Computed values

- amorphous InGaZnO4, Zn atom (neighbours O at 1.88, 1.91, 1.98 and 2.22 Å; nearest metal Zn at 2.93 Å; 3.91 Å from the defect) at interstitial H (charge +1; as a hydroxyl; nearest metals Zn at 2.5 Å, Ga at 2.5 Å, In at 2.6 Å, Zn at 2.6 Å and In at 2.9 Å): DFT (r2SCAN) (remark: such values missed their lab check; a learned potential made the glass; includes a lasting rearrangement of the glass) quadrupole coupling C_Q of ⁶⁷Zn 35.2 MHz, field-gradient asymmetry η 0.48